First-principles data

According to ωB97M-V//ωB97X-D3(BJ), gaseous SnI (name: tin monoiodide) (remark: not checked against measurements) has an ionisation energy (vertical) of 7.06 eV, an IE_ad of 7.03 eV and an adiabatic electron affinity (EA_a) of 1.48 eV.